r²SCAN gives BaBiCuTe2Se (Cmc21) a hole effective mass (harmonic mean over directions) of 0.684 m_0.

HISS predicts that C4H14Br2CoN2O6 (P21/c) has a hole effective mass (harmonic mean over directions) of 2.029 m_0 and a maximum spin magnetic moment on a single atom of 2.724 μB.